When the (331) L21 AlPd2Zr surface is calculated with r2SCAN, the WF is 4.18 eV.
We ran HSE06 with spin-orbit coupling on IInO6Zn in No. 102 and found that its difference between the direct and fundamental band gaps (HSE06+SOC) is 0.00 eV and its HSE06 band gap reduction due to spin-orbit coupling is -0.01 eV.
We ran LDA on arsenic on the Ge(111) surface strained by +2.5% and found that its surface grafting energy is 0.210 eV per site, its ionization potential is 5.27 eV and its electron affinity (E_vac − EC) is 5.27 eV.
When the Lu-Pt compound LuPt in No. 221 is calculated with PBE, the V/N is 20.2 Å³/atom.
When the (111) face of diamond strained by +1% with two-thirds of its sites occupied by fluorine and one-third by hydrogen is calculated with HSE06, the ionization potential is 7.30 eV and the electron affinity (E_vac − EC) is 2.05 eV.
When CoSi2 on Si, type B, 1/3 As in plane 2, doped to 3 × 10²⁰ cm⁻³ is calculated with PBEsol, the ideal work of adhesion is 3.00 J m⁻² and the depth of EF in the slab's own bands is 0.00 eV.
We ran HSE06 on the rubidium hafnium oxide Rb2HfO3 in No. 62 and found that its net spin moment is 0.00 Bohr magnetons per atom.
We ran r2SCAN+D4 on the bismuth zinc titanium oxide Bi2ZnTiO6 in No. 107 and found that its net spin moment is 0.00 Bohr magnetons per atom.
We ran r2SCAN on Pb2CdO2I2 in C2/m and found that its r2SCAN-calculated ε_inf is 5.78.
We ran r2SCAN+rVV10 on NaYTiO4 in P4/nmm and found that its V/N is 12.7 Å³/atom.
When Pd3Tl in R-3m is calculated with r2SCAN, the density ρ is 13.12 g/cm³, the formation energy ΔEcp relative to the most competing phases is 22 meV/atom, the cohesive energy is 3.82 eV/atom and the DOS(EF) is 0.63 per eV per atom.
When the lanthanum rhodium germanide LaRhGe in No. 62 is calculated with PBEsol, the density ρ is 8.70 g/cm³ and the DOS(EF) is 0.52 per eV per atom.